Ga₄AsP₃ (1.5 µm, 1e15 cm⁻³ doping)
functional: golden-rule ionisation rates on PBE orbitals with energies matched to HSE06
electrons' ionisation threshold: 3.64 eV

CdSO4 in P6222
functional: r2SCAN meta-GGA
net magnetic moment: 0.0 μB per atom

ThGeTe in No. 139
functional: r²SCAN+rVV10
density: 8.83 g/cm³
cohesive energy: 5.46 eV/atom
states at Fermi level: 0.20 per eV per atom
experimental value: ThGeTe (tetragonal): density 8.97 g/cm³ (powder, X-ray density)

electron-doped CN/Ge₂/H (ns = 1.5×10¹³ cm⁻²)
functional: LDA (rigid bands)
Stark shift of the gap: 12 meV

TmCuTe2 in P3m1
functional: r²SCAN+rVV10
density: 7.49 g/cm³
energy above competing phases: 33 meV/atom

thallium(III) oxychloride in No. 166
functional: HSE06 hybrid DFT
calculated band gap: 1.9 eV

Pb2MgGe2O7 in P-421m
functional: r2SCAN meta-GGA
net magnetic moment: 0.0 μB per atom

sodium aluminum titanium oxide NaAl₃Ti₂O₉ in No. 148
functional: HSE06 hybrid DFT
calculated least direct gap: 5.15 eV